Calculated properties

Formula; Space group; System; Theory; Remark; E_f [eV]
tetragonal WTa2Si2; P4/mbm, #127; Ta_W^{×} defect, 30-atom host supercell, chemical potentials taken from the elemental phases; MS1; doubtful: it includes the strain energy of another functional's geometry; -0.7
tetragonal RuLaGe; P4/nmm, #129; H_i^{×} defect, 24-atom host supercell, chemical potentials taken from the elemental phases; r2SCAN+SOC; -; -0.7
rhombohedral NbTa2VC4; R3m, #160; v_V^{×} defect, 32-atom host supercell, chemical potentials taken from the elemental phases; r²SCAN; -; 4.5
tetragonal Ga3Cu4AgY2; P-4m2, #115; V_Ga^{×} defect (5-fold site), 30-atom host supercell, chemical potentials taken from the elemental phases; PBEsol; -; 1.3
tetragonal Co2LaB2; I4/mmm, #139; O_i^{×} defect, 25-atom host supercell, chemical potentials taken from the elemental phases; PBEsol; -; -4.0
monoclinic Zn2Pt3La2; P21/m, #11; La_i^{×} defect, 28-atom host supercell, chemical potentials taken from the elemental phases; AM05; doubtful: it includes the strain energy of another functional's geometry; 3.0
orthorhombic Co5MoWNb; Amm2, #38; Mo_W^{×} defect, 32-atom host supercell, chemical potentials taken from the elemental phases; r²SCAN; -; 0.0
monoclinic Cd3Pb4S7; Cm, #8; H_i^{×} defect, 42-atom host supercell, chemical potentials taken from the elemental phases; BEEF-vdW; doubtful: it includes the strain energy of another functional's geometry; 1.8